Simulation summary

| crystal | space group | functional | position of the reflectivity dip [nm] | dip reflectance [%] |
|---|---|---|---|---|
| HfZrMo | I4mm, no. 107 | DFT (r2SCAN) | 600 | 47 |
| CaY3Mg4 | P4/mmm, no. 123 | DFT (r2SCAN) | 490 | 49 |
| Ti3CSbN | P-3m1, no. 164 | DFT (r2SCAN) | 400 | 41 |
| SrHfCu4Al2 | P-6m2, no. 187 | DFT (r2SCAN) | 620 | 49 |
| Sc3FeCo2 | P4/mmm, no. 123 | DFT (r2SCAN) | 620 | 42 |
| HfTi2Ni2 | P4/mbm, no. 127 | DFT (r2SCAN) | 440 | 50 |
| Ni2FeS4 | Fd-3m, no. 227 | DFT (r2SCAN) | 400 | 36 |
| Ca4ScHf3As8 | R-3m, no. 166 | DFT (r2SCAN) | 400 | 25 |
| YNi4Al8 | I4/mmm | DFT (r2SCAN) | 580 | 48 |
| Sr2AgO2F2 | I4/mmm, no. 139 | DFT (r2SCAN) | 450 | 4 |
| ordered Hf0.5Ti0.5Zn | Fm-3m, no. 225 | DFT (r2SCAN) | 480 | 49 |
| Ac3Al4Sn2 | C2/m, no. 12 | DFT (r2SCAN) | 530 | 47 |